Calculations on ZrSnMoSe6 in P-31c, #163 with SG4 (remark: doubtful: it includes the strain energy of another functional's geometry) yield a formation energy referenced to the P-31c phases of ZrSn2Se6 and ZrMo2Se6 of 45.93 meV per atom.